DFT results

HSO3F (fluorosulfuric acid) (space group P2_12_12_1) was studied in r²SCAN+rVV10 shifted to the HSE06 gap, where its static index of refraction (electronic only) equals 1.51, its optical dielectric constant equals 2.27, its 589 nm refractive index equals 1.51, its Δn (long-wavelength limit) equals 0.085, its birefringence Δn at 589 nm equals 0.087 and its Abbe value equals 90.
Pb(OH)Cl (lead hydroxychloride) (space group Pnma) was studied in r²SCAN shifted to the HSE06 gap+SOC, where its static index of refraction (electronic only) equals 2.09, its optical dielectric constant equals 4.36, its 589 nm refractive index equals 2.16, its Δn (long-wavelength limit) equals 0.056, its birefringence Δn at 589 nm equals 0.069 and its Abbe value equals 19.
Within r²SCAN+U shifted to the HSE06 gap, Cs2U(PO4)2 (space group P-3m1) is found to have a static index of refraction (electronic only) of 1.60, an optical dielectric constant of 2.56, a 589 nm refractive index of 1.62, a Δn (long-wavelength limit) of 0.011, a birefringence Δn at 589 nm of 0.014 and an Abbe value of 48.
Within r²SCAN shifted to the HSE06 gap, HoCrO4F (space group C2/m) is found to have a static index of refraction (electronic only) of 1.96, an optical dielectric constant of 3.86, a 589 nm refractive index of 2.04, a Δn (long-wavelength limit) of 0.121, a birefringence Δn at 589 nm of 0.138 and an Abbe value of 18.
K2LiIrCl6 (space group P-3m1) was studied in r²SCAN+rVV10 shifted to the HSE06 gap, where its static index of refraction (electronic only) equals 1.80, its optical dielectric constant equals 3.25, its 589 nm refractive index equals 1.84, its Δn (long-wavelength limit) equals 0.006, its birefringence Δn at 589 nm equals 0.006 and its Abbe value equals 32.
Within r²SCAN+U+rVV10 shifted to the HSE06 gap, CdMn2I6 (space group C2/m) is found to have a static index of refraction (electronic only) of 2.07, an optical dielectric constant of 4.30, a 589 nm refractive index of 2.17, a Δn (long-wavelength limit) of 0.045, a birefringence Δn at 589 nm of 0.060 and an Abbe value of 15.
SiP2O7 (silicon pyrophosphate) (space group P-1) was studied in r²SCAN shifted to the HSE06 gap, where its static index of refraction (electronic only) equals 1.60, its optical dielectric constant equals 2.56, its 589 nm refractive index equals 1.61, its Δn (long-wavelength limit) equals 0.014, its birefringence Δn at 589 nm equals 0.015 and its Abbe value equals 96.
C6H6N2S (space group P2_1/c) was studied in r²SCAN+rVV10 shifted to the HSE06 gap, where its static index of refraction (electronic only) equals 1.89, its optical dielectric constant equals 3.56, its 589 nm refractive index equals 1.97, its Δn (long-wavelength limit) equals 0.414, its birefringence Δn at 589 nm equals 0.486 and its Abbe value equals 14.
Nd2CoMnO6 (space group P2_1/c) was studied in r²SCAN+U shifted to the HSE06 gap, where its static index of refraction (electronic only) equals 2.40, its optical dielectric constant equals 5.74, its 589 nm refractive index equals 2.60, its Δn (long-wavelength limit) equals 0.027, its birefringence Δn at 589 nm equals 0.036 and its direct absorption onset at α = 1 μm⁻¹ equals 3.00 eV.
CdSnAsP (space group Cc) was studied in r²SCAN+rVV10 shifted to the HSE06 gap, where its static index of refraction (electronic only) equals 3.38, its optical dielectric constant equals 11.4, its 589 nm refractive index equals 4.11, its Δn (long-wavelength limit) equals 0.041, its birefringence Δn at 589 nm equals 0.176 and its direct absorption onset at α = 1 μm⁻¹ equals 0.88 eV.
Within r²SCAN shifted to the HSE06 gap, MgIn2F4 (space group I4/mmm) is found to have a static index of refraction (electronic only) of 2.01, an optical dielectric constant of 4.04, a 589 nm refractive index of 2.14, a Δn (long-wavelength limit) of 0.049, a birefringence Δn at 589 nm of 0.069 and an Abbe value of 9.9.
Within r²SCAN shifted to the HSE06 gap, Ga2Al2GeO8 (space group C2/m) is found to have a static index of refraction (electronic only) of 1.76, an optical dielectric constant of 3.09, a 589 nm refractive index of 1.78, a Δn (long-wavelength limit) of 0.050, a birefringence Δn at 589 nm of 0.051 and an Abbe value of 60.